Crystal & Symmetry & Method & Calculated VBM–CBM gap [eV] \\
\hline
CsMnTe2 & I-4m2 & DFT (r2SCAN) & 0.00 \\